First-principles data

With DFT (PBEsol), we obtain for the (001) surface of ZrTi2N3 (Immm) (4.6 Å film) a surface formation energy of 3.2 J/m2.

With PBEsol+D3(BJ), we obtain for the (111) face of cubic F2Sr (16.9 Å film) (remark: doubtful: it includes the strain energy of another functional's geometry) a surface formation energy of 0.6 J/m2. Experiment gives it a surface energy of 0.42 J/m² (single crystal, (111) face, cleavage).

With DFT (PBE), we obtain for the (11-20) face of hexagonal Hg2Na (P6/mmm) (10.3 Å film) a surface formation energy of 0.3 J/m2.

Calculations on the (100) surface of Pb4SnS4Se (I4mm) (8.5 Å film) with DFT (PBEsol) (remark: doubtful: it includes the strain energy of another functional's geometry) yield a surface formation energy of 0.3 J/m2.

With MACE-MPA-0 (machine-learned potential), we obtain for the (110) surface of chalcopyrite CuInS2 (I-42d) (7.9 Å film) a surface formation energy of 0.4 J/m2.

Calculations on the (100) face of tetragonal O2Zr (P42/nmc) (9.0 Å film) with DFT (PBEsol) yield a surface formation energy of 1.5 J/m2. As measured, O2Zr (tetragonal, P42/nmc) has a mean surface energy of 0.9 J/m² (powder, nanostructure, surface enthalpy, nanocrystalline, area from XRD crystallite size, oxide melt solution calorimetry).

Calculations on the (11-20) face of rhombohedral CNNb2 (R-3m) (9.4 Å film) with MACE-MPA-0 (machine-learned potential) yield a surface formation energy of 2.1 J/m2.

With PET-OMat-S (machine-learned potential), we obtain for the (11-20) face of trigonal CdSb2Sn (P3m1) (4.6 Å film) a surface formation energy of 0.3 J/m2.